When the gas-phase reaction AlH3(NMe3) → AlH2(NMe3) + H is calculated with a collision-limit estimate on ωB97M(2)//PBE0-D3(BJ) (remark: not checked against measurements), the log10 of an upper bound on the high-pressure rate constant in s⁻¹ (200 °C) is -24.0, the log10 of an upper bound on the high-pressure rate constant in s⁻¹ (300 °C) is -16.8 and the log10 of an upper bound on the high-pressure rate constant in s⁻¹ (400 °C) is -11.7.

When the gas-phase reaction Ge(vinyl)Cl3 → GeCl3 + vinyl is calculated with a collision-limit estimate on r2SCAN-D4//PBE0-D3(BJ) (remark: not checked against measurements), the log10 of an upper bound on the high-pressure rate constant in s⁻¹ (200 °C) is -16.3, the log10 of an upper bound on the high-pressure rate constant in s⁻¹ (300 °C) is -10.1 and the log10 of an upper bound on the high-pressure rate constant in s⁻¹ (400 °C) is -5.8.

We ran a collision-limit estimate on PBE0-D3(BJ) on the gas-phase reaction GeHBr3 → GeHBr2 + Br (remark: not checked against measurements) and found that its log10 of an upper bound on the high-pressure rate constant in s⁻¹ (200 °C) is -17.2, its log10 of an upper bound on the high-pressure rate constant in s⁻¹ (300 °C) is -11.2 and its log10 of an upper bound on the high-pressure rate constant in s⁻¹ (400 °C) is -6.9.

We ran a collision-limit estimate on ωB97M(2)//PBE0-D3(BJ) on the gas-phase reaction SnCl3(NMe2) → SnCl3 + NMe2 (remark: not checked against measurements) and found that its log10 of an upper bound on the high-pressure rate constant in s⁻¹ (200 °C) is -8.8, its log10 of an upper bound on the high-pressure rate constant in s⁻¹ (300 °C) is -3.9 and its log10 of an upper bound on the high-pressure rate constant in s⁻¹ (400 °C) is -0.4.

When the gas-phase reaction TaF4Cl → TaF3Cl + F is calculated with a collision-limit estimate on ωB97M(2)//PBE0-D3(BJ) (remark: not checked against measurements), the log10 of an upper bound on the high-pressure rate constant in s⁻¹ (200 °C) is -44.6, the log10 of an upper bound on the high-pressure rate constant in s⁻¹ (300 °C) is -33.7 and the log10 of an upper bound on the high-pressure rate constant in s⁻¹ (400 °C) is -26.0.

When the gas-phase reaction SeCl(SH) → SeCl + SH is calculated with a collision-limit estimate on ωB97M-V//PBE0-D3(BJ) (remark: not checked against measurements), the log10 of an upper bound on the high-pressure rate constant in s⁻¹ (200 °C) is -9.1, the log10 of an upper bound on the high-pressure rate constant in s⁻¹ (300 °C) is -4.6 and the log10 of an upper bound on the high-pressure rate constant in s⁻¹ (400 °C) is -1.5.

We ran a collision-limit estimate on PBE0-D3(BJ) on the gas-phase reaction Zn(CH2tBu)Cl → ZnCl + CH2tBu (remark: not checked against measurements) and found that its log10 of an upper bound on the high-pressure rate constant in s⁻¹ (200 °C) is -12.6, its log10 of an upper bound on the high-pressure rate constant in s⁻¹ (300 °C) is -7.0 and its log10 of an upper bound on the high-pressure rate constant in s⁻¹ (400 °C) is -3.1.

When the gas-phase reaction Ru(Me-amd)2(CO)2 → Ru(Me-amd)2(CO) + CO (Me-amd: N,N'-dimethylacetamidinato) is calculated with a collision-limit estimate on CCSD(T)//PBE0-D3(BJ) (remark: not checked against measurements), the log10 of an upper bound on the high-pressure rate constant in s⁻¹ (200 °C) is -0.5, the log10 of an upper bound on the high-pressure rate constant in s⁻¹ (300 °C) is 2.8 and the log10 of an upper bound on the high-pressure rate constant in s⁻¹ (400 °C) is 5.2.

We ran a collision-limit estimate on PBE0-D3(BJ) on the gas-phase reaction ZrCl3(NHiPr) → ZrCl3 + NHiPr (remark: not checked against measurements) and found that its log10 of an upper bound on the high-pressure rate constant in s⁻¹ (200 °C) is -23.7, its log10 of an upper bound on the high-pressure rate constant in s⁻¹ (300 °C) is -16.1 and its log10 of an upper bound on the high-pressure rate constant in s⁻¹ (400 °C) is -10.8.

We ran a collision-limit estimate on CCSD(T)//PBE0-D3(BJ) on the gas-phase reaction Ru(EtCp)2 → Ru(EtCp) + EtCp (remark: not checked against measurements) and found that its log10 of an upper bound on the high-pressure rate constant in s⁻¹ (200 °C) is -45.1, its log10 of an upper bound on the high-pressure rate constant in s⁻¹ (300 °C) is -33.3 and its log10 of an upper bound on the high-pressure rate constant in s⁻¹ (400 °C) is -25.1.

When the gas-phase reaction In(iPr-amd) → In + iPr-amd (iPr-amd: N,N'-diisopropylacetamidinato) is calculated with a collision-limit estimate on r2SCAN-D4//PBE0-D3(BJ) (remark: not checked against measurements; spin-orbit coupling is treated only roughly), the log10 of an upper bound on the high-pressure rate constant in s⁻¹ (200 °C) is -17.1, the log10 of an upper bound on the high-pressure rate constant in s⁻¹ (300 °C) is -11.2 and the log10 of an upper bound on the high-pressure rate constant in s⁻¹ (400 °C) is -7.0.

When the gas-phase reaction W(NtBu)2(OEt)2 → W(NtBu)2(OEt) + OEt is calculated with a collision-limit estimate on r2SCAN-D4//PBE0-D3(BJ) (remark: not checked against measurements), the log10 of an upper bound on the high-pressure rate constant in s⁻¹ (200 °C) is -23.8, the log10 of an upper bound on the high-pressure rate constant in s⁻¹ (300 °C) is -15.8 and the log10 of an upper bound on the high-pressure rate constant in s⁻¹ (400 °C) is -10.2.

We ran a collision-limit estimate on PBE0-D3(BJ) on the gas-phase reaction Ti(iBu)(NMe2)3 → Ti(NMe2)3 + iBu (remark: not checked against measurements) and found that its log10 of an upper bound on the high-pressure rate constant in s⁻¹ (200 °C) is -6.9, its log10 of an upper bound on the high-pressure rate constant in s⁻¹ (300 °C) is -2.1 and its log10 of an upper bound on the high-pressure rate constant in s⁻¹ (400 °C) is 1.2.

We ran a collision-limit estimate on CCSD(T)//PBE0-D3(BJ) on the gas-phase reaction B(nBu)Cl2 → BCl2 + nBu (remark: not checked against measurements) and found that its log10 of an upper bound on the high-pressure rate constant in s⁻¹ (200 °C) is -27.4, its log10 of an upper bound on the high-pressure rate constant in s⁻¹ (300 °C) is -19.1 and its log10 of an upper bound on the high-pressure rate constant in s⁻¹ (400 °C) is -13.3.

When the gas-phase reaction SnCl2(OiPr)2 → SnCl2(OiPr) + OiPr is calculated with a collision-limit estimate on CCSD(T)//PBE0-D3(BJ) (remark: not checked against measurements), the log10 of an upper bound on the high-pressure rate constant in s⁻¹ (200 °C) is -15.1, the log10 of an upper bound on the high-pressure rate constant in s⁻¹ (300 °C) is -8.8 and the log10 of an upper bound on the high-pressure rate constant in s⁻¹ (400 °C) is -4.4.

When the gas-phase reaction SbCl2(OEt) → SbCl2 + OEt is calculated with a collision-limit estimate on PBE0-D3(BJ) (remark: not checked against measurements), the log10 of an upper bound on the high-pressure rate constant in s⁻¹ (200 °C) is -12.0, the log10 of an upper bound on the high-pressure rate constant in s⁻¹ (300 °C) is -6.4 and the log10 of an upper bound on the high-pressure rate constant in s⁻¹ (400 °C) is -2.5.